{"formula": "scandium orthophosphate (ScPO4)", "sg": "I-4", "case": "(100) surface plane, 8.6 Å thick film", "xc": "DFT (r2SCAN)", "E_vac − E_CBM [eV]": 3.84}
{"formula": "epsilon-indium(III) sulfide(10-11) surface", "case": "8.2 Å thick film", "xc": "PBE0@PBE", "computed band-gap energy [eV]": 2.86, "measured": "bulk In2S3 (β, I41/amd): band gap = 2.0 eV"}
{"formula": "RuTe2", "case": "(010) film, about 13 Å thick, with S for the outermost Te", "xc": "hybrid DFT (HSE06)", "E_vac − E_CBM [eV]": 4.64}
{"formula": "CsCl-type ScAg", "xc": "r²SCAN+rVV10", "D(E) averaged from about 0.2 eV below to about 0.2 eV above EF [states/eV per atom]": 0.731, "average Fermi velocity [10⁵ m/s]": 5.162}
{"formula": "silicon dioxide (SiO2)", "sg": "Ima2", "case": "neutral point defect V_Si, 48 atoms/cell", "xc": "HSE06@PBE", "computed largest Eg near the Fermi energy [eV]": 3.551, "computed energy separation between the highest filled and lowest empty states [eV]": 2.045, "cell spin magnetic moment [Bohr magnetons]": 4, "highest spin moment of any atom [Bohr magnetons]": 0.560, "measured": "undoped SiO2 (amorphous, fused silica): band gap = 9.0 eV (298 K)"}
{"formula": "Sc3AlIn2N6", "sg": "C2/m", "xc": "LDA (VWN)", "remark": "doubtful", "harmonic average of the effective mass of holes over crystal directions [mₑ]": 0.685}
{"formula": "NbMoS4", "sg": "P-6m2", "case": "point defect Bi_S (next to 3 Mo), 25% Bi substitution", "xc": "rev-vdW-DF2", "D(E) averaged from about 0.4 eV below to about 0.4 eV above EF [states/eV per atom]": 0.650}
{"formula": "PbSiGeSn", "sg": "Pmm2", "xc": "PET-OMAD-S (machine-learned potential)", "E_mix (ref. Si2GeSn and Pb2GeSn, both Pmm2) [meV per atom]": 83.56}